Calculated properties

compound  space group  system  theory  remark  result
AsP₅  Cm  Se dopant on a P site (Se(P)), 2a position with (x, y, z) = (0.26, 0, 0.14)  r²SCAN+rVV10 with HSE06 band edges  -  zero-phonon line for hole capture in charge state -1 0.50 eV; E_rel (h⁺ capture at q = -1) 0.27 eV; mean energy of the phonons coupled to hole capture by a centre of charge -1 19 meV; lower-bound Huang-Rhys factor for capture of a hole by the defect with charge -1 14.3; classical nonradiative hole-trapping barrier (defect charge -1 before capture) 0.05 eV
BaMnF₄ (barium manganese fluoride)  Cmc2₁  -  r²SCAN+U  -  calculated lowest direct bandgap 4.19 eV
Bi3SbO7  P-1  O vacancy, site 2i at 0.47 0.38 0.18  r²SCAN with HSE06 band edges  further charges may be stable  zero-phonon line for hole capture in charge state 0 1.96 eV; E_rel (h⁺ capture at q = 0) 0.63 eV; mean energy of the phonons coupled to hole capture by a centre of charge 0 43 meV; lower-bound Huang-Rhys factor for capture of a hole by the defect with charge 0 14.5; classical nonradiative hole-trapping barrier (defect charge 0 before capture) 0.70 eV; emission maximum assuming radiative hole capture by a center of charge 0 1.33 eV
Bi₂Te₃ (bismuth(III) telluride)  C2/m  Sn dopant on a Bi site (Sn(Bi)), Wyckoff 4i, x = 0.23, y = 0, z = 0.69, growth conditions giving the defect its lowest formation energy  r²SCAN+rVV10 with HSE06 band edges  -  defect formation energy at mid-gap 1.11 eV
cubic potassium hexabromoplatinate(110) slab  Fm-3m  outermost layer 2 Br, subsurface K₂PtBr₂, from the bulk band edges  r²SCAN+rVV10  -  ionization potential 6.87 eV
BaCaRhGa  R3m  -  r²SCAN+rVV10  -  calculated single-layer band gap 0.00 eV
Zr₄CN  I4₁md  -  r2SCAN  -  formation enthalpy -1.04 eV per atom
Ca₂SnO₄ (calcium orthostannate)  Pbam  -  r2SCAN  -  convex hull distance ΔE_hull 0.0 meV atom⁻¹; atomization energy per atom 5.42 eV per atom; D_calc 4.79 g cm⁻³; energy of formation including the spin-orbit interaction -2.728 eV per atom
cubic Y2O3  Ia-3  interstitial O next to interstitial O  HSE06  O_i–O_i(-4) is lower with its parts further apart  complex binding energy (n-type limit, EF = Ec, > 0 is attractive) -1.29 eV
cobalt triphosphide skutterudite  -  Co monovacancy (V(Co)), at the chemical potential limit most favorable to the defect  r²SCAN with HSE06 band edges  further charges may be stable  defect formation energy at mid-gap 2.37 eV
m-zirconium dioxide  -  Ta–O defect pair (Ta(Zr)–Oᵢ)  r2SCAN  Ta_Zr–O_i(+1) is lower with its parts further apart  metastable (+1/0) charge transition level above the VBM 1.56 eV
alpha-germanium(IV) nitride  -  Ga dopant on a Ge site (Ga(Ge)), Wyckoff position 6c at (0.09, 0.83, 0.3), chemical potentials set by the host's decomposition phases  r²SCAN with HSE06 band edges  further charges may be stable  defect formation energy at mid-gap 0.97 eV
PbAs₂O₆  P-31m  Mn dopant on an As site (Mn(As))  r²SCAN with HSE06 band edges  further charges may be stable  zero-phonon line for hole capture in charge state -2 3.03 eV; E_rel (h⁺ capture at q = -2) 1.30 eV; mean energy of the phonons coupled to hole capture by a centre of charge -2 57 meV; lower-bound Huang-Rhys factor for capture of a hole by the defect with charge -2 22.9; classical nonradiative hole-trapping barrier (defect charge -2 before capture) 0.57 eV; emission maximum assuming radiative hole capture by a center of charge -2 1.73 eV
ZnMn₃O₇(10-14) slab  R-3  outermost layer O, subsurface O and Mn, from the bulk band edges  r²SCAN+U  -  conduction band minimum below the vacuum level 5.86 eV
CdC₆O₄Cl₂·3H₂O(010) slab  C2/c  outermost layer 2 H, subsurface a half layer of O₄H₄ and 2 Cl  r²SCAN+rVV10  -  directionally averaged tensile surface stress -0.1 N/m
BaAgScSe₃  P2₁/m  Se monovacancy (V(Se)), Wyck. 2e, frac. coords 0.73 0.25 0.95, defect's lowest-energy growth limit  r²SCAN+rVV10 with HSE06 band edges  further charges may be stable  E_form at the VBM (q = +2) 1.42 eV; E_form at the VBM (q = +1) 1.79 eV; E_form at the VBM (q = 0) 1.94 eV
Sr₃Al₂Si₂(011) slab  Immm  outermost layer a half layer of Sr, subsurface Sr and Si  r2SCAN  -  directionally averaged tensile surface stress 0.4 N/m
C₁₄H₁₄Cl₂N₄Zn  P2₁  self-trapped hole (STH)  r²SCAN+rVV10  -  polaron binding energy 0.18 eV; Et − Ev 1.49 eV; energy cost of the lattice distortion 1.31 eV
Cu₂InGaTe₂Se₂(110) slab  C2  outermost layer Cu, subsurface Se, from the bulk band edges  r²SCAN+rVV10  -  conduction band minimum below the vacuum level 4.56 eV
Cr₃GaC(100) slab  Pm-3m  outermost layer CrGa, subsurface Cr₂C  r2SCAN  -  vacuum work function 4.01 eV
Zn₂MnTa₂O₈(110) slab  C2/c  outermost layer Zn (out of ZnO), subsurface O, O (out of ZnO) and Mn  r²SCAN+U  -  local magnetic moment of the topmost Mn atoms 4.02 μ_B
monoclinic hafnia  P2₁/c  Sn–H defect pair (Sn(Hf)–Hᵢ)  HSE06  -  (+1/-1) charge transition level above the VBM 4.03 eV; (+1/-1) charge transition level below the CBM 1.65 eV; (-1/-3) charge transition level above the VBM 4.66 eV; (-1/-3) charge transition level below the CBM 1.03 eV
MnIn₄SnS₈(10-11) slab  R3m  outermost layer In, subsurface 4 S  r2SCAN  -  vacuum work function 6.10 eV
SrCa₅S₆  C2/m  Co dopant on a Ca site (Co(Ca)), Wyckoff site 4h, x = 0, y = 0.17, z = 0.5  r²SCAN with HSE06 band edges  -  emission FWHM at 300 K for hole capture in charge state -1 0.46 eV